Computed values

Calculations on AlB2-type zirconium diboride with r2SCAN meta-GGA yield a mean net atomic charge of Zr from Bader analysis of 1.64 e and a mean net atomic charge of B from Bader analysis of -0.82 e.